Computed values

With ωB97M-V//ωB97X-D3(BJ), we obtain for gaseous Al(NEtMe2) (name: (ethyldimethylamine)aluminium) an Al 3p character of the vertically ionized orbital of 93 %, a weight of the vertical-ionisation hole orbital outside the span of the occupied free-atom shells of 4 % and an RMS radius of the orbital vacated by vertical ionization of 2.2 Å.
With ωB97M-V//ωB97X-D3(BJ), we obtain for gaseous AlMe(CF3) (name: methyl(trifluoromethyl)aluminium) an Al 3p character of the vertically ionized orbital of 38 %, an Al 3s character of the vertically ionized orbital of 31 %, a C 2p character of the vertically ionized orbital of 12 %, a C 2s character of the vertically ionized orbital of 4 %, a weight of the vertical-ionisation hole orbital outside the span of the occupied free-atom shells of 7 % and an RMS radius of the orbital vacated by vertical ionization of 1.8 Å.
With ωB97M-V//ωB97X-D3(BJ), we obtain for gaseous AlH(iPr) (name: hydrido(isopropyl)aluminium) an Al 3p character of the vertically ionized orbital of 48 %, an Al 3s character of the vertically ionized orbital of 22 %, a C 2p character of the vertically ionized orbital of 12 %, a H 1s character of the vertically ionized orbital of 10 %, a weight of the vertical-ionisation hole orbital outside the span of the occupied free-atom shells of 6 % and an RMS radius of the orbital vacated by vertical ionization of 1.9 Å.
With ωB97M-V//ωB97X-D3(BJ), we obtain for gaseous AlMeEt (name: ethyl(methyl)aluminium) an Al 3p character of the vertically ionized orbital of 40 %, an Al 3s character of the vertically ionized orbital of 28 %, a C 2p character of the vertically ionized orbital of 16 %, a H 1s character of the vertically ionized orbital of 5 %, a C 2s character of the vertically ionized orbital of 4 % and a weight of the vertical-ionisation hole orbital outside the span of the occupied free-atom shells of 7 %.
Calculations on gaseous AlH(OH) (name: hydrido(hydroxo)aluminium) with ωB97M-V//ωB97X-D3(BJ) yield an Al 3p character of the vertically ionized orbital of 36 %, an Al 3s character of the vertically ionized orbital of 35 %, a H 1s character of the vertically ionized orbital of 14 %, an O 2p character of the vertically ionized orbital of 9 %, a weight of the vertical-ionisation hole orbital outside the span of the occupied free-atom shells of 7 % and an RMS radius of the orbital vacated by vertical ionization of 1.7 Å.
Calculations on gaseous AlEt2 (name: diethylaluminium) with ωB97M-V//ωB97X-D3(BJ) yield an Al 3p character of the vertically ionized orbital of 40 %, an Al 3s character of the vertically ionized orbital of 26 %, a C 2p character of the vertically ionized orbital of 16 %, a H 1s character of the vertically ionized orbital of 6 %, a C 2s character of the vertically ionized orbital of 4 % and a weight of the vertical-ionisation hole orbital outside the span of the occupied free-atom shells of 7 %.
Calculations on gaseous AlH(nPr) (name: hydrido(propyl)aluminium) with ωB97M-V//ωB97X-D3(BJ) yield an Al 3p character of the vertically ionized orbital of 49 %, an Al 3s character of the vertically ionized orbital of 23 %, a C 2p character of the vertically ionized orbital of 11 %, a H 1s character of the vertically ionized orbital of 9 %, a weight of the vertical-ionisation hole orbital outside the span of the occupied free-atom shells of 6 % and an RMS radius of the orbital vacated by vertical ionization of 1.9 Å.
Calculations on gaseous Al(NMe3) (name: (trimethylamine)aluminium) with ωB97M-V//ωB97X-D3(BJ) yield an Al 3p character of the vertically ionized orbital of 93 %, a weight of the vertical-ionisation hole orbital outside the span of the occupied free-atom shells of 5 % and an RMS radius of the orbital vacated by vertical ionization of 2.2 Å.
With ωB97M-V//ωB97X-D3(BJ), we obtain for gaseous Al(iPr)2 (name: diisopropylaluminium) an Al 3p character of the vertically ionized orbital of 44 %, an Al 3s character of the vertically ionized orbital of 23 %, a C 2p character of the vertically ionized orbital of 19 %, a H 1s character of the vertically ionized orbital of 5 %, a weight of the vertical-ionisation hole orbital outside the span of the occupied free-atom shells of 6 % and an RMS radius of the orbital vacated by vertical ionization of 2.0 Å.
Calculations on gaseous AlH(nBu) (name: butylhydridoaluminium) with ωB97M-V//ωB97X-D3(BJ) yield an Al 3p character of the vertically ionized orbital of 50 %, an Al 3s character of the vertically ionized orbital of 23 %, a C 2p character of the vertically ionized orbital of 10 %, a H 1s character of the vertically ionized orbital of 9 %, a weight of the vertical-ionisation hole orbital outside the span of the occupied free-atom shells of 6 % and an RMS radius of the orbital vacated by vertical ionization of 1.9 Å.
With ωB97M-V//ωB97X-D3(BJ), we obtain for gaseous AlHBr (name: bromohydridoaluminium) an Al 3p character of the vertically ionized orbital of 34 %, an Al 3s character of the vertically ionized orbital of 32 %, a Br 4p character of the vertically ionized orbital of 14 %, a H 1s character of the vertically ionized orbital of 13 %, a weight of the vertical-ionisation hole orbital outside the span of the occupied free-atom shells of 7 % and an RMS radius of the orbital vacated by vertical ionization of 1.9 Å.